formula; symmetry; case; method; remark; Eem^vert (h⁺ capture, initial q = 0) [eV]; vertical photoionisation energy for hole release from charge state +1 [eV]
monoclinic HfO2; P21/c, #14; tantalum replacing hafnium, total magnetization (μB): 0 for q = +1, 1 for q = 0; HSE06; "the host also self-traps holes; such energies were too low in their lab check"; 3.69; 5.42